DFT results

Q: What does PBEsol give for the hafnium niobium vanadium oxide HfNb2VO8 in Pmmm, #47 (remark: doubtful: the cell and its end members may not have kept one structure)?
A: The enthalpy of mixing ΔH_mix from the Pmmm end members HfV3O8 and HfNb3O8 is -36.05 meV/atom.